Calculations on the (11-20) surface plane of C2NbSi in P6_3mc, no. 186 (6.4 Å thin film) with GGA-PBEsol yield a valence band maximum below the vacuum level of 4.19 eV.
Calculations on the (0001) surface plane of ilmenite-type LiNbO3 (18.9 Å thin film) with HSE06@PBE yield a valence band maximum below the vacuum level of 7.90 eV.